Computed values

We ran BEEF-vdW on trigonal Ti6PdSn in P-3 (remark: doubtful: it includes the strain energy of another functional's geometry) and found that its total energy with respect to the Pm-3-ordered phase is -22.07 meV per atom.